formula & system & method & remark & result \\
\hline
Sn–O bond cleavage in Sn(OH)F2-OSn(OH)3 (a cluster model of SnO2) by H3PO4 in aqueous solution & 3 added explicit waters, c(etchant) = 1 mol/L, via initial addition of the new group to the metal & r²SCAN-D4/SMD//B3LYP-D4 & this method missed its lab check; includes the metal's uptake of water; the metal may hold too few waters; forms with a further bridge, which can be much lower, were left out & Gibbs energy of the reactant complex relative to the separated reactants (25 °C) -133.3 kJ/mol; Gibbs energy of the first transition state relative to the separated reactants (Sn-O forms, 25 °C) -118.3 kJ/mol; Gibbs energy of the intermediate relative to the separated reactants (with the bond whole and a new group other than water on the metal, 25 °C) -165.5 kJ/mol; Gibbs energy of the product complex relative to the separated reactants (25 °C) -152.2 kJ/mol \\
aqueous cleavage of the Si-Si bond of SiH(OSiH3)(SiH3)-SiH3 (a cluster model of silicon's native oxide) by acid hydrolysis with H3O⁺ & 1 M etchant, +3 explicit H2O, direct reaction, no adduct formed & DLPNO-CCSD(T)/CBS//B3LYP-D4 plus ωB97M-V/SMD solvation & this method missed its lab check; probably too high, as the hydronium must stay beside the bond & Gibbs energy of the reactant complex relative to the separated reactants (25 °C) 44.2 kJ/mol; Gibbs energy of the transition state relative to the separated reactants (Si-O forms, Si-Si breaks and 2 H transfers, 25 °C) 180.2 kJ/mol; Gibbs energy of the product complex relative to the separated reactants (25 °C) -43.5 kJ/mol \\
aqueous oxidation of the Si-B bond of SiH2(OH)-BH3⁻ (a cluster model of boron-doped silicon) by H2O2 with HCl & one-step oxidation mechanism, with 3 additional explicit waters, etchant as a preformed complex at 1 M & r²SCAN-D4/SMD//B3LYP-D4 & this method missed its lab check & Gibbs energy of the reactant complex relative to the separated reactants (25 °C) -1.7 kJ/mol; Gibbs energy of the transition state relative to the separated reactants (Si-O forms, B-O forms, Si-B breaks, O-O breaks and H transfer, 25 °C) 58.1 kJ/mol; Gibbs energy of the product complex relative to the separated reactants (25 °C) -490.2 kJ/mol \\
aqueous oxidation of the Si-Si bond of SiF3-SiH2CH3 (a cluster model of carbon-doped silicon) by peracetic acid & explicit solvation by 3 extra waters, 1 molar etchant, oxidation in more than one elementary step & PBE0-D3(BJ)/SMD//B3LYP-D4 & this method missed its lab check & Gibbs energy of the reactant complex relative to the separated reactants (25 °C) 29.3 kJ/mol; Gibbs energy of the first transition state relative to the separated reactants (Si-O forms and H transfer, 25 °C) 39.9 kJ/mol; Gibbs energy of the intermediate relative to the separated reactants (adduct, 25 °C) 32.8 kJ/mol; Gibbs energy of the second transition state relative to the separated reactants (Si-O forms, Si-Si breaks, O-O breaks and H transfer, 25 °C) 44.2 kJ/mol; Gibbs energy of the product complex relative to the separated reactants (25 °C) -506.3 kJ/mol \\
aqueous cleavage of the Si-Sb bond of SiH2(OH)-SbH2 (a cluster model of antimony-doped silicon) by water (helped by H3PO4) & 1 M etchant, +3 explicit H2O, direct reaction, no adduct formed & ωB97M-V/SMD//B3LYP-D4 & this method missed its lab check & Gibbs energy of the reactant complex relative to the separated reactants (25 °C) 25.1 kJ/mol; Gibbs energy of the first transition state relative to the separated reactants (Si-O forms, Si-Sb breaks and H transfer, 25 °C) 76.0 kJ/mol; Gibbs energy of the intermediate relative to the separated reactants (with the bond broken and a new group on the center, 25 °C) 55.3 kJ/mol; Gibbs energy of the second transition state relative to the separated reactants (H transfer, 25 °C) 61.7 kJ/mol; Gibbs energy of the product complex relative to the separated reactants (25 °C) -51.7 kJ/mol \\
Hf-O bond cleavage in the Hf(OH)3-OY(OH)2(H2O) cluster model of doped or mixed HfO2 by HF in aqueous solution & 3 added explicit waters, c(etchant) = 1 mol/L, via initial addition of the new group to the metal & PBE0-D3(BJ)/SMD//B3LYP-D4 & this method missed its lab check; includes the metal's uptake of water; the metal may hold too few waters; forms with a further bridge, which can be much lower, were left out & Gibbs energy of the reactant complex relative to the separated reactants (25 °C) -101.9 kJ/mol; Gibbs energy of the second transition state relative to the separated reactants (Hf-O breaks and H transfer, 25 °C) -79.2 kJ/mol; Gibbs energy of the product complex relative to the separated reactants (25 °C) -111.1 kJ/mol \\
the aqueous cleavage of the Si-O bond of Si(CH3)2-O in the ring Si(CH3)2O(SiH2O)3 (a cluster model of a low-k organosilicate) by HF & 3 further explicit waters, etchant at 1 mol/L, associative path & LC-ωPBE-D3(BJ)/SMD//B3LYP-D4 & this method missed its lab check & Gibbs energy of the reactant complex relative to the separated reactants (25 °C) 32.9 kJ/mol; Gibbs energy of the intermediate relative to the separated reactants (adduct, 25 °C) 99.2 kJ/mol; Gibbs energy of the product complex relative to the separated reactants (25 °C) 22.7 kJ/mol \\
Si–O bond cleavage by aqueous F⁻ in the low-k organosilicate cluster model Si(CH3)(OH)2-OSiH3 & without additional explicit water molecules, etchant 1 mol L⁻¹, associative route & ωB97M-V/SMD//B3LYP-D4 & this method missed its lab check; with so few waters the separated reactants lie too high, so the etchant seems too reactive & Gibbs energy of the reactant complex relative to the separated reactants (25 °C) -38.4 kJ/mol; Gibbs energy of the first transition state relative to the separated reactants (Si-F forms, 25 °C) -10.3 kJ/mol; Gibbs energy of the intermediate relative to the separated reactants (adduct, 25 °C) -32.9 kJ/mol; Gibbs energy of the second transition state relative to the separated reactants (Si-O breaks, 25 °C) -4.7 kJ/mol; Gibbs energy of the product complex relative to the separated reactants (25 °C) -29.6 kJ/mol \\